[SevenNet-0 (machine-learned potential)] BiLaY (I4/mmm, No. 139): lowest q = 0 optical phonon frequency ν_opt (minus sign if imaginary) = 43.93 cm^-1
[PET-MAD-S 1.6 (machine-learned potential)] Ba4Br4Ge (C2/m, No. 12): lowest q = 0 optical phonon frequency ν_opt (minus sign if imaginary) = 35.44 cm^-1
[DFT (PBEsol)] Ca4SnZn3 (R-3m, No. 166): lowest q = 0 optical phonon frequency ν_opt (minus sign if imaginary) = 72.23 cm^-1
[DFT (PBEsol)] Cu3O6V (Cmc2_1, No. 36): lowest q = 0 optical phonon frequency ν_opt (minus sign if imaginary) = 51.66 cm^-1
[MACE-MPA-0+D3(BJ) (machine-learned potential)] Ga2AlP2Sb (Cm): lowest q = 0 optical phonon frequency ν_opt (minus sign if imaginary) = 76.01 cm^-1
[PET-OMat-S (machine-learned potential)] Au2MgSc3 (P4/mmm, No. 123): lowest q = 0 optical phonon frequency ν_opt (minus sign if imaginary) = 51.16 cm^-1
[Stillinger-Weber (force field)] Hg2SeTe2Zn (Cm, No. 8): lowest q = 0 optical phonon frequency ν_opt (minus sign if imaginary) = 50.18 cm^-1
[PET-OMat-S (machine-learned potential)] Ga2MnPd (P4/mmm, No. 123): lowest q = 0 optical phonon frequency ν_opt (minus sign if imaginary) = 90.73 cm^-1
[optB88-vdW] Au2BrI (P42cm): lowest q = 0 optical phonon frequency ν_opt (minus sign if imaginary) = 13.55 cm^-1
[MACE-MPA-0 (machine-learned potential)] Ir2RuSi2 (P-3m1, No. 164): lowest q = 0 optical phonon frequency ν_opt (minus sign if imaginary) = 120.3 cm^-1
[DFT-LDA] AlS2Sn (I4/mcm, No. 140): lowest q = 0 optical phonon frequency ν_opt (minus sign if imaginary) = 65.86 cm^-1
[DFT (PBEsol)] BaLa2Zn3 (P4/mmm): lowest q = 0 optical phonon frequency ν_opt (minus sign if imaginary) = 55.73 cm^-1